Compound	Case	Functional	Remark	Result
bare AlN(10-10)	ordered monolayer of the phosphonic acid C2H7O3P (R-PO(OH)2 → RPO3H* + H*, R = ethyl, H* on a surface anion), 4.32 molecules per nm², 2 per cell	optB88-vdW on rev-vdW-DF2 geometries	this kind of calculation missed its lab check; such changes were mostly too negative; protons moved, so the layer isn't quite the equation's product; the molecules pull a cation off the surface, and may etch it	change in work function after coating, taken as the vacuum-level step with band bending neglected -0.69 eV
bare Al(111)	ordered monolayer of the alkyne C14H26 (R-C≡CH → RCC* + ½ H2, R = dodecyl), 4.84 molecules per nm², 1 per cell	optB88-vdW on rev-vdW-DF2 geometries	this kind of calculation missed its lab check; such changes were mostly too negative; noisy by about 0.05 eV; a thicker slab binds a little more weakly	work function shift relative to the uncoated surface -1.38 eV
pristine (111) facet of Pt	ordered monolayer of the carboxylic acid C11H5F17O2 (R-COOH → RCOO* + ½ H2, R = 1H,1H,2H,2H-perfluorodecyl), coverage 3 molecules nm⁻², 1 per surface cell	rev-vdW-DF2	this kind of calculation missed its lab check; such changes were mostly too negative	work function shift relative to the uncoated surface -0.06 eV